DFT results

Compound & System & Method & Remark & Result \\
\hline
dissociation step *Zn(C2H5)2 → *Zn(C2H5) + *C2H5 on I/Mo(110) with 5.3 I atoms per nm² already on the surface & surface cell area 1.12 nm² & r2SCAN+rVV10//rev-vdW-DF2 & the same calculation in rev-vdW-DF2 missed its lab check on clean surfaces' barriers & intrinsic activation energy of the surface step, from the adsorbed reactant 0.17 eV; transition-state energy referenced to the vapour-phase reactant -1.02 eV; ΔΔE_TS (covered − clean, each vs. gas phase) 0.91 eV \\
CF3C(O)CCO* → CC(CF3)O* + CO* on Rh(100) & - & rev-vdW-DF2 & this method missed its lab check & intrinsic activation energy of the surface step, from the adsorbed reactant 0.54 eV \\
splitting of surface-bound NO into adsorbed nitrogen and oxygen atoms on Ir(100) & - & RPBE//rev-vdW-DF2 & - & intrinsic activation energy of the surface step, from the adsorbed reactant 0.54 eV \\
the reaction N2H4* → NH2NH* + H* on Ru(10-15) precovered with 8.9 O per nm² & 1.35 nm² cell & RPBE//rev-vdW-DF2 & the layer rearranges into a higher form than its reference, and a lower one may exist; the search may have missed a lower arrangement of the layer & intrinsic activation energy of the surface step, from the adsorbed reactant 1.45 eV; reverse activation energy relative to the separately adsorbed products 0.80 eV; ΔΔE_TS (covered − clean, each vs. gas phase) 0.70 eV \\
CHC(O)CHC(O)O* dissociation to CC(O)CHC(O)O* + H* at the (111) surface of platinum & - & RPBE//rev-vdW-DF2 & - & intrinsic activation energy of the surface step, from the adsorbed reactant 0.94 eV \\
the reaction Al(CH3)F2* → AlF2* + CH3* on Al/Ru-terminated RuAl(110) & - & r2SCAN+rVV10//rev-vdW-DF2 & the same calculation in rev-vdW-DF2 missed its lab check; the slab's lower magnetic state isn't used & intrinsic activation energy of the surface step, from the adsorbed reactant 0.02 eV; transition-state energy referenced to the vapour-phase reactant -1.98 eV \\
reaction Ni(CH3N(CH3)CH2C(CH3)O)(dmap)* → Ni(dmap)* + CH3N(CH3)CH2C(CH3)O* on Al-terminated NiAl(100) & dmap: 1-dimethylamino-2-propoxide & optB88-vdW//rev-vdW-DF2 & the same calculation in rev-vdW-DF2 missed its lab check; close to its periodic image, so may depend on the cell's size; an earlier saddle may be higher & intrinsic activation energy of the surface step, from the adsorbed reactant 0.66 eV \\
reaction Ni(CH2CHCH2)(Cp)* → Ni(cyclo[CCHCHCHCH])(CH2CHCH2)* + H* on Ni/Si-terminated NiSi(111) precovered with 4.3 I per nm² & surface cell area 1.16 nm² & rev-vdW-DF2 & this method missed its lab check on clean surfaces' barriers; the layer rearranges into a higher form than its reference, and a lower one may exist; the barrier may be too high, as the path starts above the reactants' lowest state & intrinsic activation energy of the surface step, from the adsorbed reactant 0.92 eV \\